AM05 gives SrAs2Se2S2 (P1) (remark: doubtful: it includes the strain energy of another functional's geometry) a formation energy referenced to the P1 phases of SrAs$_2$S$_4$ and SrAs$_2$Se$_4$ of -4.130 meV per atom.